Ni₂TiMgSb₂ (I4̄2d) by HSE06 with spin–orbit coupling -> a-axis Seebeck coefficient α_a (undoped, T = 300 K) -101 μV K⁻¹, a-axis Seebeck coefficient α_a (undoped, T = 600 K) -47 μV K⁻¹, a-axis Seebeck coefficient α_a (undoped, T = 900 K) -3 μV K⁻¹, undoped thermopower at 300 K with ∇T along c 798 μV K⁻¹, undoped thermopower at 600 K with ∇T along c 353 μV K⁻¹, undoped thermopower at 900 K with ∇T along c 241 μV K⁻¹
SrSnP₂O₈ (C2/c), CB electrons by r²SCAN with spin–orbit coupling -> Seebeck coefficient α for a doping density of 1e+18/cm³ at 900 K -590 μV K⁻¹, Seebeck coefficient α for a doping density of 1e+19/cm³ at 900 K -393 μV K⁻¹, Seebeck coefficient α for a doping density of 1e+20/cm³ at 900 K -205 μV K⁻¹, Seebeck coefficient α for a doping density of 1e+21/cm³ at 900 K -72 μV K⁻¹
huntite-type TbFe₃B₄O₁₂ by r²SCAN+U -> nearest-neighbour bond length d(B–O) 1.37 Å, nearest-neighbour bond length d(Fe–O) 1.98 Å, nearest-neighbour bond length d(Tb–O) 2.35 Å
Yb₃P₆O₆N₈ (P3̄), at 600 K by r2SCAN -> median v_g (heat carriers, lowest-κ direction) 0.93 km s⁻¹, median τ of heat-carrying phonons along the direction of lowest κ 0.54 ps
Zr₂SrBa₂O₇ (I4/mmm) by r2SCAN -> E_hull 42 meV atom⁻¹, atomization energy per atom 6.55 eV atom⁻¹, calculated density 5.76 g/cm^3
GaLaOSe₂ (Pca2₁) by r2SCAN -> electron–LO-phonon coupling constant α_e 2.25, polaron binding energy E_pol (electron) 82 meV, polaron mass for electrons 2.1 mₑ, Fröhlich α (holes) 1.73, binding energy E_pol of a hole polaron 63 meV, m_pol (holes) 1.1 mₑ
Sr₃PN (Pm3̄m), mobile holes (h⁺) by r²SCAN with spin–orbit coupling (remark: The undoped crystal's own electrons and holes change the coefficient by 10 μV/K or more up to 10¹⁸ per cm³ at 900 K, and the second set's often at heavier doping and lower temperature too. Those values hang on the gap, and on giving electrons and holes the same relaxation time. r2SCAN usually makes a gap too narrow. HSE06 gives these bands a gap of 1.29 eV) -> Seebeck coefficient α for a doping density of 1e+18/cm³ at 300 K 496 μV K⁻¹, Seebeck coefficient α for a doping density of 1e+19/cm³ at 300 K 301 μV K⁻¹, Seebeck coefficient α for a doping density of 1e+20/cm³ at 300 K 130 μV K⁻¹, Seebeck coefficient α for a doping density of 1e+21/cm³ at 300 K 42 μV K⁻¹
AgZnGaSe3 (Cm) by r²SCAN and r²SCAN+rVV10 -> max. polar LO freq. 289 cm-1